InGaAl2P4 (R3m), (11-20) surface, 3.9 Å film | HSE06+D3(BJ) | CBM depth below vacuum: 3.50 eV
Ga2AlAsSb2, film, in (010) orientation,, ~9 Å thick ({100} of the parent tetragonal lattice) | HSE06@PBE | CBM depth below vacuum: 3.66 eV
orthorhombic strontium calcium silicide SrCaSi (Pnma, No. 62), (010)-oriented surface, t_film = 9.8 Å | GGA-PBE | CBM depth below vacuum: 1.40 eV
alpha-divanadium pentoxide (Pmmn, No. 59), ultrathin sheet, 2-layer | PBE+D3(BJ) | CBM depth below vacuum: 6.91 eV [expt.: V2O5 (Pmmn): electron affinity = 6.46 eV]
orthorhombic bismuth selenide chloride (BiSeCl) (Pnma, No. 62), (001)-oriented surface, t_film = 7.8 Å | HSE06@PBE | CBM depth below vacuum: 4.04 eV
disilver oxide (Ag2O), film, in (111) orientation,, thickness ≈ 8 Å, S substituted for the outermost O | revPBE | CBM depth below vacuum: 4.46 eV
trigonal dipotassium hexafluorotitanate (K2TiF6) (P-3m1, No. 164), (10-10)-oriented surface, t_film = 14.8 Å | GGA-PBEsol | CBM depth below vacuum: 2.49 eV
Ga2Al2Sb3As (R3m), (11-20) surface, 6.5 Å film | GGA-PBE | CBM depth below vacuum: 4.70 eV
2H-SiC (P63mc), (11-20) surface, 7.7 Å film, hydrogen-capped | PBE+D3 | CBM depth below vacuum: 2.12 eV
zinc-blende gallium monoarsenide, (110)-oriented surface, t_film = 8.0 Å | HSE06@PBE | CBM depth below vacuum: 3.67 eV [expt.: electron affinity = 4.07 eV (single crystal, (110) face, photoelectric threshold minus gap)]
trigonal sodium palladium carbide Na2PdC2 (P-3m1, No. 164), (11-20)-oriented surface, t_film = 6.7 Å | r²SCAN | CBM depth below vacuum: 3.26 eV
monoclinic titanium tin sulfide TiSn4S10 (C2/m, No. 12), ultrathin sheet, 2-layer | PBE+D3(BJ) | CBM depth below vacuum: 5.82 eV
In2Ga3As5 (R3m), (11-20) surface, 6.2 Å film | GGA-PBEsol | CBM depth below vacuum: 4.71 eV
monoclinic ordered Ge0.5Si0.5O2 (P2_1, No. 4), (100)-oriented surface, t_film = 8.8 Å | PBE+D3(BJ) | CBM depth below vacuum: 4.19 eV
α-MgH2 (P42/mnm), (001) surface, 9.0 Å film | r²SCAN+D4 | CBM depth below vacuum: 1.68 eV
orthorhombic ordered Mg0.5Zn0.5F2 (Cmmm, No. 65), (100)-oriented surface, t_film = 10.1 Å | PBE0@PBE | CBM depth below vacuum: 3.80 eV
orthorhombic potassium silver tantalum sulfide K2AgTaS4 (Fddd, No. 70), (010)-oriented surface, t_film = 6.8 Å | GGA-PBE | CBM depth below vacuum: 2.59 eV
ZrSe3 (P21/m), sheet, 2 layers | r²SCAN+rVV10 | CBM depth below vacuum: 4.95 eV
wurtzite cadmium monosulfide (P6_3mc, No. 186), (11-20)-oriented surface, t_film = 8.4 Å | HSE06 | CBM depth below vacuum: 3.92 eV [expt.: CdS (P63mc): electron affinity = 4.5 eV (approximate value)]
trigonal lithium hexafluorostannate (Li2SnF6) (P-31m, No. 162), (10-10)-oriented surface, t_film = 17.5 Å | HSE06 | CBM depth below vacuum: 2.82 eV
cinnabar-type mercury(II) selenide, (10-10)-oriented surface, t_film = 6.2 Å | GGA-PBEsol | CBM depth below vacuum: 4.56 eV
MgZn3O4 (Cm), (010) surface, 8.1 Å film | r²SCAN | CBM depth below vacuum: 3.79 eV
wurtzite gallium(III) antimonide, (11-20)-oriented surface, t_film = 6.5 Å | LDA | CBM depth below vacuum: 4.70 eV [expt.: GaSb (F-43m): electron affinity = 4.06 eV (approximate value)]
LiGaS2 (P-3m1), (10-10) surface, 18.3 Å film | HSE06@PBE | CBM depth below vacuum: 4.63 eV
rhombohedral CeZrO2S2 (R3m, No. 160), ultrathin sheet, 1 layer thick | GGA-PBE (remark: doubtful) | CBM depth below vacuum: 6.10 eV
trigonal ordered CdSe0.5Te0.5 (P3m1, No. 156), (11-20)-oriented surface, t_film = 9.1 Å | MS2 | CBM depth below vacuum: 4.02 eV
trigonal MgCd2SeTe2 (P3m1, No. 156), (11-20)-oriented surface, t_film = 6.8 Å | WC | CBM depth below vacuum: 3.63 eV
Sb2Se3 (Pnma), sheet, 2 layers | r²SCAN+D4 | CBM depth below vacuum: 4.20 eV [expt.: Sb2Se3 (Pnma): electron affinity = 4.15 eV]
rhombohedral tin zinc selenide SnZnSe2 (R3m, No. 160), ultrathin sheet, 1 layer thick | LDA (remark: doubtful) | CBM depth below vacuum: 4.20 eV
monoclinic hafnium(IV) oxide, (010)-oriented surface, t_film = 10.3 Å | LDA | CBM depth below vacuum: 1.59 eV [expt.: HfO2 (phase not stated): electron affinity = 2.5 eV]
Ge2NBr (Pmn21), sheet, 2 layers | PBE0@PBE | CBM depth below vacuum: 3.98 eV
monoclinic ordered Cd0.5Zn0.5O (Cm, No. 8), (010)-oriented surface, t_film = 8.5 Å | r²SCAN | CBM depth below vacuum: 4.84 eV